Computed values

We ran HSEsol on a neutral sulfur vacancy in Y8PSe4S3 (R-3m) (32-atom simulation cell) and found that its density of states within about 0.4 eV of the Fermi energy is 0.351 states/eV per atom.
When Ta5WPt2 (P-4m2) is calculated with GGA-PBEsol, the V/N is 16.7 Å^3/atom.
When a Zr2MoGe2(100) slab (P4/mbm) (10.2 Å thin film) is calculated with HSE (remark: doubtful: it includes the strain energy of another functional's geometry), the specific surface energy is 2.51 J m⁻².
We ran GGA-PBEsol on Pt substituting for Pd in LaPdP (P63/mmc) (1 in 8) and found that its substitution energy E_sub is -0.21 eV.